With DFT-LDA, we obtain for monolayer NbOCl2 (NbOI2 type) (at +1% biaxial strain, in a form with the cell's two metals shifted opposite ways, on the polar form's lattice) (remark: not checked against measurements) an energy relative to the polar form of 6.52 meV per 8-atom cell.